{"formula": "O4SbTa", "sg": "Pc, monoclinic", "xc": "r2SCAN", "electron effective mass [m_e]": 1.30}
{"formula": "Br12PtY7", "sg": "R-3, rhombohedral", "xc": "r2SCAN+rVV10", "electron effective mass [m_e]": 1.30}
{"formula": "Na4Tb3YSe8", "sg": "R-3m", "xc": "r2SCAN+rVV10", "electron effective mass [m_e]": 0.50}
{"formula": "TaSbO5", "sg": "C2/c", "xc": "r2SCAN", "electron effective mass [m_e]": 0.70}
{"formula": "CLa2O7Si", "sg": "P-1, triclinic", "xc": "r2SCAN", "electron effective mass [m_e]": 18.00}
{"formula": "AlF8HgLi2", "sg": "Cmmm, orthorhombic", "xc": "r2SCAN", "electron effective mass [m_e]": 4.80}
{"formula": "FrNbS4", "sg": "C2/c, monoclinic", "xc": "r2SCAN+rVV10", "electron effective mass [m_e]": 1.10}
{"formula": "CuF6Li", "sg": "C2/c, monoclinic", "xc": "r2SCAN", "electron effective mass [m_e]": 1.60}
{"formula": "C2NaO6Yb", "sg": "Pmc21, orthorhombic", "xc": "r2SCAN", "electron effective mass [m_e]": 37.00}
{"formula": "Cr2Cs3NaO8", "sg": "P-3m1, trigonal", "xc": "r2SCAN", "electron effective mass [m_e]": 6.90}
{"formula": "C12H12Cu2N8", "sg": "P21/c, monoclinic", "xc": "r2SCAN+rVV10", "electron effective mass [m_e]": 32.00}
{"formula": "C14H10Cl3NO4", "sg": "C2, monoclinic", "xc": "r2SCAN+rVV10", "electron effective mass [m_e]": 26.00}
{"formula": "NaAt·2H2O", "sg": "P-1, triclinic", "xc": "r2SCAN+rVV10", "electron effective mass [m_e]": 0.34}
{"formula": "Co3MgMnO8", "sg": "C2, monoclinic", "xc": "r2SCAN+U", "electron effective mass [m_e]": 1.70}
{"formula": "Al2P3Rb3", "sg": "P21/m, monoclinic", "xc": "r2SCAN+rVV10", "electron effective mass [m_e]": 0.70}
{"formula": "C6H5Cl2N", "sg": "P21/c, monoclinic", "xc": "r2SCAN+rVV10", "electron effective mass [m_e]": 5.50}